Computed values

[DFT-LDA] Sc₄Ru₃Pd (space group P4/mmm): density of electronic states g(E) within roughly 0.4 eV on either side of the Fermi level = 0.624 states/eV per atom
[WC] LiBa₂AgP₂ (space group P6̄m2): calculated bandgap energy = 0.5 eV
[DFT (PBEsol)] IrCo4Cu3Al8 (space group Pmm2), Pd substituting for Cu (next to 8 Al, 5 Cu and 1 Ir), 1 in 6: density of electronic states g(E) within roughly 0.4 eV on either side of the Fermi level = 0.395 states/eV per atom, spin polarization P close to the Fermi level = 3.90 %, highest spin moment of any atom = 0.268 Bohr magnetons
[MACE-MPA-0 (machine-learned potential)] MgZr3Pt2PdAl2 (space group Amm2): bulk modulus K = 134 GPa
[r2SCAN meta-GGA] YScGe₂ (space group Pmc2₁), (0 1 0)-oriented surface, film thickness 11.1 Å: average distance from each atom to its closest neighbor = 2.718 angstrom, separation of the film's two opposite outermost atomic planes = 9.899 angstrom, minimum distance between any two atoms = 2.554 angstrom
[r2SCANh] CaWO₄ (calcium wolframate) (space group C2/c), Nb substitutional on W, on 1 of 4 sublattice sites: calculated largest gap near E_F = 4.436 eV, calculated energy gap between occupied and unoccupied states = 0.000 eV, total spin moment per cell = 1 Bohr magnetons, highest spin moment of any atom = 0.190 Bohr magnetons
[rev-vdW-DF2] MoReS₄ (space group Pc), isolated sheet, thickness of 2 layers: density of electronic states g(E) within roughly 0.2 eV on either side of the Fermi level = 0.546 states/eV per atom
[DFT (PBEsol)] MoFe₂B₄ (space group Immm), (0 0 1)-oriented surface, film thickness 18.8 Å: surface energy = 2.7 J/m^2
[PET-OMAD-S (machine-learned potential)] Sr₄Ag₄Te₃SBr₄ (space group I4mm): bulk modulus K = 36 GPa
[HSE12] perovskite YbVO₃, (0 0 1)-oriented surface, film thickness 5.2 Å (remark: doubtful: the result may have an error that comes from the set-up or the analysis): highest spin moment of any atom = 1.330 Bohr magnetons
[r2SCAN meta-GGA] MoRuGe, thin (112̄0)-oriented layer, roughly 8 angstroms thick, using the ordered phase's crystallographic axes, outermost ruthenium atoms replaced by cobalt: calculated bandgap energy = 0.0 eV
[MACE-MPA-0 (machine-learned potential)] WRu₅ (space group P6̄2m): Hill shear modulus = 174.6 GPa, E_Hill = 452.0 GPa, C11 = 612.8 GPa, C12 = 241.5 GPa, C13 = 230.9 GPa, C33 = 662.3 GPa
[DFT-LDA] In₁₂Ga₃SiN₁₄ (space group I4̄): highest spin moment of any atom = 0.274 Bohr magnetons
[DFT-LDA] ordered AlP₀.₂Sb₀.₈ (space group I4̄), neutral Sb vacancy, supercell of 40 atoms: calculated largest gap near E_F = 0.330 eV
[BEEF-vdW] BaPt₄Al₄ (space group I4/m), (1 0 0)-oriented surface, film thickness 8.7 Å: vacuum work function = 4.5 eV
[vdW-DF-cx] NbSi (space group P213): calculated bandgap energy = 0.0 eV
[mBEEF] PdNiP (space group P4/nmm): density of electronic states g(E) within roughly 0.2 eV on either side of the Fermi level = 0.641 states/eV per atom
[DFT (PBEsol)] Ta₅Mo₂ (space group I4/mmm), (1 0 0)-oriented surface, film thickness 8.1 Å: density of electronic states g(E) within roughly 0.2 eV on either side of the Fermi level = 0.997 states/eV per atom
[AM05] LaCoC2 (space group Cc), Mn substituting for Co, 1 in 8 (remark: doubtful: the moment doesn't fit the electron count, so bands are partly filled on this k-mesh): calculated energy gap between occupied and unoccupied states = 0.000 eV
[SevenNet-0 (machine-learned potential)] Cd₃SbBr₃ (space group Pm3̄m): formation energy per atom = -0.6 eV/atom
[HSE06 hybrid DFT] Rb₂Pt₃S₄ (space group Fmmm), neutral Pt vacancy (site 2 of 2), 36-atom supercell, referenced to the pure elements (remark: doubtful: it includes the strain energy of another functional's geometry): E_form = 2.9 eV
[DFT-LDA] Rb2LiCrBr6 (space group P-3m1) (remark: doubtful): harmonic mean of the directional hole effective masses = 3.334 m_e
[r2SCAN meta-GGA] ordered W₀.₅Mo₀.₅Ge (space group P6̄m2), (112̄0)-oriented surface, film thickness 9.5 Å: vacuum work function = 4.5 eV
[HSE06 hybrid DFT] MgBePbGeP₄ (space group I4̄): electron band mass = 0.35 m_e